Simulation summary

When FeCo4Pd4Pt (space group Pmm2) is calculated with EAM (force field), the polycrystalline shear modulus in the Voigt-Reuss-Hill approximation is 62.97 GPa, the polycrystalline Young's modulus (Hill) is 170.5 GPa, the maximum zone-centre vibrational frequency of the computational cell is 256.9 1/cm, the E_mix (ref. FeCo₄Pt₅ and FeCo₄Pd₅, both Pmmm) is 3.196 meV/atom, the Hill-averaged Poisson ratio is 0.354 and the longitudinal sound speed in the polycrystalline material is 4.910 km s⁻¹. We ran PET-OMat-S (machine-learned potential) on Cs₂Ca₂AsSb (space group P4mm, No. 99) and found that its polycrystalline shear modulus in the Voigt-Reuss-Hill approximation is 9.53 GPa, its polycrystalline Young's modulus (Hill) is 24.06 GPa, its C11 is 36.47 GPa, its C12 is 6.18 GPa, its C13 is 10.54 GPa and its C33 is 25.23 GPa.